Simulation summary

| Crystal | System | Method | Result |
|---|---|---|---|
| gas-phase YCl3···AlH(CH3)2 adduct formed prior to ligand exchange to YHCl2 and Al(CH3)2Cl | singlet | ωB97X-D3(BJ) | Al-Cl bond distance (bond that forms during the reaction) 2.35 angstrom; Al-Cl MBO (bond formed on reaction) 0.54 |
| the product complex of the gas-phase ligand exchange SiHCl2CH3 + Al(CH3)3 → SiHCl(CH3)2 + Al(CH3)2Cl | singlet | ωB97X-D3(BJ) | Al-Cl bond distance (bond that forms during the reaction) 2.15 angstrom; Al-Cl MBO (bond formed on reaction) 1.00 |
| the reactant complex of the gas-phase ligand exchange Ru(CH3)2Cl2 + Al(CH3)3 → Ru(CH3)3Cl + Al(CH3)2Cl | triplet | ωB97X-D3(BJ) | Al-Cl bond distance (bond that forms during the reaction) 2.31 angstrom; Al-Cl MBO (bond formed on reaction) 0.54 |
| the gas-phase protolysis Al(CH3)2Cl + PH3 → Al(CH3)2(PH2) + HCl | - | ωB97X-D3(BJ) | reacting Al-Cl bond length in reactant 1 2.11 angstrom; BO_Mayer(Al–Cl) of the reacting bond in reactant 1 1.14; q_Hirshfeld(Al) in the first reactant 0.58 e; r(H-P) for the reacting bond of reactant 2 1.42 angstrom; Mayer's bond order for the reacting hydrogen-phosphorus bond in the second-listed reactant 0.98 |
| gas-phase Al(CH3)2Cl···SiH(CH3)3 adduct formed prior to ligand exchange to AlH(CH3)2 and SiCl(CH3)3 | singlet | ωB97X-D3(BJ) | Al–Cl distance (bond broken in the reaction) 2.14 angstrom; Mayer bond order of the Al–Cl bond broken in the reaction 1.02; Si–H distance (bond broken in the reaction) 1.52 angstrom; Mayer bond order of the Si–H bond broken in the reaction 0.70; Al-H bond distance (bond that forms during the reaction) 1.89 angstrom; Al-H MBO (bond formed on reaction) 0.22 |
| activated complex of the gas-phase reaction in which Si2Cl6 silylates Al(CH3)2Cl to yield Al(SiCl3)(CH3)2 and SiCl4 | singlet path | ωB97X-D3(BJ) | breaking aluminum–chlorine bond distance 2.47 angstrom; Mayer bond order of the breaking Al–Cl bond 0.39; breaking-bond distance r(Si–Si) 2.69 angstrom; Si-Si Mayer bond order (breaking bond) 0.56; forming Al–Si bond length 2.72 angstrom; Mayer bond order between the bond-forming Al and Si atoms 0.24 |